Computed values

Formula & Case & Method & Remark & ⁷¹Ga C_Q [MHz] & η$_{Q}$ \\
\hline
InGaZnO$_{4}$ in the amorphous phase & Ga atom (bonded to 4 O; 3.98 Å from the defect) at an O vacancy holding one H (charge +1; as H on metal; the missing O was bonded to 2 In and 1 Ga; nearest metals Ga at 1.9 Å, In at 2.1 Å, In at 2.7 Å, In at 3.5 Å and In at 3.6 Å) & DFT-r2SCAN & such values missed their lab check; a learned potential made the glass & -11.7 & 0.65 \\